First-principles data

HSE06 predicts that amorphous indium gallium oxide (1:2 In:Ga) with one O replaced by F (Fermi level at the conduction band minimum, against ½F2 and ½O2) (remark: a learned potential made the glass; not checked against measurements; some sites trap no further electrons; some of its traps are shallow in r2SCAN, and may ionise in a larger cell) has a standard deviation of the formation energy over sites, charge state -1 of 0.65 eV.
LAK on r2SCAN geometries gives an H atom (neighbours Zn at 1.85 Å (which has 4 O), Zn at 1.98 Å (4 O), In at 2.35 Å (5 O); nearest O at 2.22 and 2.36 Å) with the most spin in its sphere at interstitial H (charge 0; as H on metal; nearest metals Zn at 1.8 Å, Zn at 2.0 Å, In at 2.3 Å, In at 3.0 Å and Zn at 3.1 Å) in a-InZnO (In:Zn = 1:3) (remark: a learned potential made the glass; the structure isn't a minimum in HSE06; this form is never the stable one in HSE06) a s-projected atomic spin population (PAW sphere) of 0.218 electrons.
ωB97M-V//ωB97X-D3(BJ) predicts that the gas-phase dissociation ScCl2(OMe)⁻ → ScCl2 + OCH3⁻ (remark: not checked against measurements; unsure, as CCSD(T) disagrees) has a dissociation energy at 0 K of 4.75 eV.
r2SCAN-D4//ωB97X-D3(BJ) predicts that the gas-phase dissociative ionization e⁻ + SeH(OEt) → Se(OEt)⁺ + H + 2 e⁻ (remark: not checked against measurements) has a thermochemical threshold at 0 K of 11.33 eV.
RPBE gives zinc at the (11-21)[1-100] symmetric tilt grain boundary in hcp ruthenium (one solute atom per 0.84 nm²) (remark: only its sign in r2SCAN was checked against measurements) a ΔW$_{sep}$ per solute atom (Rice-Wang), solute at the most stable site of either fracture surface, negative for embrittlement of -1.24 eV.
HSE06 gives Ga on Si's site in beta-Si3N4 (P63/m) (in its lowest form at each charge) (remark: not checked against measurements) a relaxation volume of the defect with charge 0 of 6.9 Å³.
LDA predicts that Ti-doped tetragonal HfO$_{2}$ (P42/nmc) with 12.5% of the cation sites substituted (clamped to the polar phase's (111) plane at 0% biaxial strain, in its own lowest orientation, one quasi-random Hf28Ti4O64 cell) (remark: not checked against measurements; the tetragonal cell is distorted, and is tetragonal only on average) has a min(a$_{pc}$, b$_{pc}$, c$_{pc}$) of 4.985 angstrom, an intermediate axis length of the pseudocubic unit cell of 5.013 angstrom and a longest edge of the pseudocubic cell of 5.149 angstrom.
scalar-relativistic r2SCAN gives the Sr + Nb system (two neutral atoms in free space) (lowest electronic state found, classical scattering by the repulsive part of the potential, by centre-of-mass energy) (remark: not checked against measurements) a momentum-transport cross section for collisions at 100 eV of 4.91 Å², a momentum-transport cross section for collisions at 300 eV of 3.09 Å², a momentum-transport cross section for collisions at 1000 eV of 1.66 Å² and a momentum-transport cross section for collisions at 3000 eV of 0.857 Å².
DLPNO-CCSD(T)/CBS//B3LYP-D4 plus ωB97M-V/SMD solvation with no outer waters and a literature proton hydration energy predicts that the aqueous acid–base equilibrium [TiCl(OH)$_{3}$(H$_{2}$O)$_{2}$] ⇌ [TiCl(OH)$_{4}$]⁻ + H⁺ + H$_{2}$O (remark: the same calculation in ωB97M-V/SMD missed its lab check; the method's mean absolute error on like measurements is 4.4 log units) has a −log₁₀ K$_{a}$ (T = 25 °C) of 4.2.
LAK + Boltzmann transport with a constant mean free path gives AgO (P42/mmc) (r2SCAN structure) (remark: the same calculation in r2SCAN missed its lab check) an effective carrier density derived from the magnitude of the averaged Hall coefficient at 295 K of 6.55 ×10²² cm⁻³ and a Hall mobility per nm of mean free path at 295 K of 0.533 cm2/V·s.
ωB97M-V//ωB97X-D3(BJ) gives the product complex (PC) for MoOF$_{4}$ + HCl → MoOClF$_{3}$ + HF (protolysis, gas phase) (singlet) (remark: not checked against measurements) a H(298 K) − ΣH(free reactants, 298 K) of -8.2 kJ/mol.
PBEsol gives rutile TiO2 with 1 N for O and 1 interstitial H in 16 formula units (lowest arrangement found, stress-free, space group Cm) (remark: not checked against measurements; the rutile cell can't hold a distortion that may lower it) a calculated E$_{gap}$ of 1.95 eV.
r²SCAN predicts that the γ-line for a rigid shift of 1/2[10-1] on the (111) plane of titanium aluminide (P4/mmm, tetragonal) (remark: not checked against measurements) has a theoretical shear strength from the maximum slope of the γ-surface slip path, with relaxation only perpendicular to the slip plane of 8.04 GPa.
ωB97X-D3(BJ) gives the post-reactive complex for HfCl$_{4}$ + AlI$_{3}$ → HfCl$_{3}$I + AlClI$_{2}$ (ligand exchange, gas phase) (singlet) a length of the Hf–Cl bond that is cleaved in the reaction of 2.69 angstrom, a Mayer bond order of the Hf–Cl bond broken in the reaction of 0.42, a length of the Al–I bond that is cleaved in the reaction of 4.87 angstrom, a Mayer bond order of the Al–I bond broken in the reaction of 0.00, a Hf–I separation for the bond created by the reaction of 2.66 angstrom and a MBO of the Hf–I bond that forms in the reaction of 1.25.
PBEsol + defect scattering theory gives a Ru dopant on an Al site in Mo$_{3}$Al (Pm-3n, cubic) (remark: not checked against measurements) a specific residual resistivity (dilute limit) of 63.9 μΩ cm per at.%.
LAK on r2SCAN geometries gives an O atom (bonded to 2 In and 1 Ga; 3.09 Å from the defect) at interstitial H (charge -1; as a hydroxyl; nearest metals Ga at 2.4 Å, Zn at 2.7 Å, In at 2.7 Å, In at 2.9 Å and Ga at 2.9 Å) in amorphous InGaZnO4 of low density (4.75 g/cm³) (remark: such values missed their lab check; a learned potential made the glass; it may ionize in a larger cell; metals trap two of the electrons, and in HSE06 such forms are almost never as stable as charge +1) a nuclear quadrupole coupling constant C_Q of ¹⁷O of 4.55 MHz.
transition-state theory on r2SCAN+rVV10 gives the reaction C5H13O2Si* + H2 → C5H14O2Si + H* at a full inhibitor layer of trimethoxy(propyl)silane (bound by Si(nPr)(OMe)3 + H* → SiC5H13O2* + CH4O; 2.5 per nm²) on amorphous HfO$_{2}$ with 6.7 OH/nm² (1.19 nm² cell, gas at 10 Pa) (remark: this method missed its lab check on layers' densities and losses; a higher saddle may lie on the way; one patch of a glass that a learned potential made; the loss may only thin the layer; the reference surface relaxed to a lower form) a log10 of the net turnover frequency in s⁻¹ at 150 °C, neglecting competing reactions of -21.3, a log10 of the net turnover frequency in s⁻¹ at 250 °C, neglecting competing reactions of -16.9, a log10 of the net turnover frequency in s⁻¹ at 350 °C, neglecting competing reactions of -13.9 and a log10 of the net turnover frequency in s⁻¹ at 450 °C, neglecting competing reactions of -11.8.
r2SCAN on r2SCAN+rVV10 geometries predicts that a C atom (in C4F4; bonded to F and C, and to O of the surface) of reacted hexafluorobutadiene (split into C4F4 (on O and Zr) and 2 × F (on Zr)) on bare m-ZrO$_{2}$(-111) surface (coverage 0.75 per nm²) (remark: other products may be lower) has a net Bader charge of the carbon atom in the ground state of 1.60 e.
r2SCAN with HSE06 band edges predicts that a Cu dopant on a Mg site in magnesia (in the growth that favours it most, with chemical potentials relative to the elements of -0.47 eV for Cu and -4.85 eV for Mg) (remark: not checked against measurements) has a formation energy (charge +1, Fermi level at VBM) of -1.34 eV, a formation energy (charge 0, Fermi level at VBM) of 0.57 eV, a formation energy (charge -1, Fermi level at VBM) of 4.44 eV and a defect formation energy E^f for a mid-gap Fermi level of 0.57 eV.
PBE0-D3(BJ) on r2SCAN+rVV10 geometries gives the reaction Si-Si + H2O → Si-OH + H-Si of one molecule with one Si-Si bond in amorphous hydrogenated silicon carbide (a-SiC:H) containing 42 at.% hydrogen (Si$_{40}$C$_{44}$H$_{60}$ model) (lowest found in a search over such bonds) (remark: the same calculation in r2SCAN+rVV10 missed its lab check on reaction energies; the glass is a bond-switching model) a product-state energy with the free molecule plus empty glass as the zero of energy (negative = more stable) of -1.42 eV.
PBEsol gives the band of the bend of OH bonded to Si (mixed with the motion of the slab's own bonds; Si-O stretch of OH bonded to Si; the 3rd highest in wavenumber of 4 such; one mode per cell) at the reacting site before the step O-H* + SiMe2(NMe2)2 → O-SiMe(NMe2)2* + CH4 on amorphous SiO$_{2}$ with 4.1 OH/nm² (1.5 nm² cell) (remark: such values missed their lab check in r2SCAN+rVV10; one small patch, and a learned potential made the glass; less sure, as it couples to atoms that were held) a harmonic frequency of 853 cm-1.
ωB97M-V//ωB97X-D3(BJ) gives the gas-phase dissociative electron attachment e⁻ + ZrCl(OMe)3 → Zr(OMe)3⁻ + Cl (remark: not checked against measurements) a thermochemical threshold at 0 K of 4.94 eV.
optB88-vdW//rev-vdW-DF2 predicts that C5H4Et adsorbed on Ni(111) (0.85 nm² cell) (remark: not checked against measurements) has an average formation energy per adsorbate at a coverage of 1.2 nm⁻², relative to gas-phase CH$_{4}$ and H$_{2}$ of 5.27 eV, an average formation energy per adsorbate at a coverage of 2.4 nm⁻², relative to gas-phase CH$_{4}$ and H$_{2}$ of 5.46 eV and an average formation energy per adsorbate at a coverage of 3.5 nm⁻², relative to gas-phase CH$_{4}$ and H$_{2}$ of 6.00 eV.
scalar-relativistic MP2 gives the B + Br system (two neutral atoms in free space) (lowest electronic state found, relative to the separate atoms) (remark: not checked against measurements) an interaction energy at a separation of 1.5 Å of -2.317 eV and an interaction energy at a separation of 1.6 Å of -3.637 eV.
HSE06 gives the F–vacancy complex (F$_\text{O}$–V$_\text{Si}$) in sinoite (disilicon dinitride oxide) (charge -2, spin 1/2, about C1 symmetry, nucleus: N with 2 Si at 1.62 Å, 3.11 Å from the atom with the most spin) an isotropic ¹⁴N hfcc of 8.23 MHz, a dipolar hyperfine coupling T of ¹⁴N (A∥ = A$_{iso}$ + 2T) of 1.61 MHz, a spin density integrated over the atom's Voronoi cell of 0.031 electrons, a s-projected spin magnetization within the atom's PAW sphere of 0.003 electrons and an atomic p spin population ρ$_{p}$ (PAW sphere) of 0.021 electrons.
r2SCAN-D4//ωB97X-D3(BJ) predicts that the gas-phase dissociative ionization e⁻ + SbF2 → SbF + F⁺ + 2 e⁻ (remark: not checked against measurements) has a thermochemical threshold at 0 K of 22.06 eV.
HSE06 gives PdCd (P4/mmm) (remark: not checked against measurements) a specific Sharvin conductance, (001) plane of 0.809 ×10¹⁵ S/m², a specific Sharvin conductance, (100) plane of 0.602 ×10¹⁵ S/m², a specific Sharvin conductance, (110) plane of 0.511 ×10¹⁵ S/m², a specific Sharvin conductance, (101) plane of 0.634 ×10¹⁵ S/m², a specific Sharvin conductance, (111) plane of 0.610 ×10¹⁵ S/m² and a ballistic conductance per area, mean over all planes of 0.632 ×10¹⁵ S/m².
PBEsol + Boltzmann transport predicts that alpha-ThSi2-type lanthanum disilicide (remark: the same calculation in r2SCAN missed its lab check) has a ρ$_{a}$(373 K), phonon-limited of 26.8 micro-ohm cm, a ρ$_{c}$(373 K), phonon-limited of 24.9 micro-ohm cm and an orientationally averaged phonon-limited resistivity at 373 K of 26.1 micro-ohm cm.
r2SCAN ΔSCF on HSE06 geometries gives a Ga atom (bonded to 4 O at 1.79 to 1.88 Å; 1.1 Å into the amorphous InGaZnO4 from the interface) in a stack of amorphous InGaZnO$_{4}$ capped with amorphous HfO$_{2}$ (remark: atoms' shifts narrowly missed their lab check; one small model of the interface) a Ga 2p chemical shift from the average binding energy in the bulk-like region of the amorphous InGaZnO$_{4}$ of -0.19 eV.
detailed balance with unit sticking on rev-vdW-DF2 predicts that C$_{2}$H$_{4}$ on Si-terminated NbSi$_{2}$(10-12) (remark: this method missed its lab check on binding energies) has a log₁₀ of the desorption rate coefficient in s⁻¹ at 200 °C of 5.4, a log₁₀ of the desorption rate coefficient in s⁻¹ at 300 °C of 7.4 and a log₁₀ of the desorption rate coefficient in s⁻¹ at 400 °C of 8.8.
optB88-vdW//rev-vdW-DF2 gives cleavage of chlorine from surface-bound TaCl$_{2}$, with TaCl and Cl both staying adsorbed, on TaSi$_{2}$(10-12) terminated by silicon (remark: the same calculation in rev-vdW-DF2 missed its lab check) an activation energy from the adsorbed reactant of 0.20 eV.
r2SCAN with half a core hole predicts that an O atom (neighbours Zn at 2.05 Å (which has 4 O), In at 2.16 Å (5 O), In at 2.32 Å (5 O), In at 2.32 Å (5 O)) in amorphous In-Ga-Zn oxide (In:Ga:Zn = 2:1:2) (defect-free, quenched sample 1, 1 eV broadening, energy scale calibrated to ZnO's measured peak) (remark: such values missed their lab check; a learned potential made the glass) has an O K-edge absorption onset at a cross section of 0.25 Mb of 530.82 eV, an O K-edge XAS centroid (528–548 eV) of 538.28 eV, an O K-edge XANES peak energy (peak 1 of 4) of 532.7 eV, an energy of the 2nd of 4 peaks in the O K-edge XANES of 535.5 eV, an energy of the 3rd of 4 peaks in the O K-edge XAS spectrum of 540.2 eV and an energy of the 4th of 4 peaks in the oxygen K-edge X-ray absorption spectrum of 546.3 eV.